Formula, Case, Method, Remark, (+1/0) charge transition level above the VBM of amorphous Y2O3 [eV]
oxygen vacancy near the a-Y2O3/a-SiO2 interface, "site in the amorphous Y2O3 film, 2.7 Å off interface 1, CN = 4 (Y)", HISS, one site in one model; a metastable level in HSE06; a nearby site is lower; a lower state of another sort isn't counted; the same calculation in HSE06 missed its lab check, 4.13